Computed values

DFT-r2SCAN predicts that Mg2Al3Si5(102) (P4/mmm) (remark: perhaps lowered by a distortion) has a surface energy of 0.5 J/m2.